Simulation summary

Q: What does DFT-PBEsol give for orthorhombic InBr (Cmcm)?
A: The lowest optical phonon at the zone centre (negative if imaginary) is 23.11 cm⁻¹.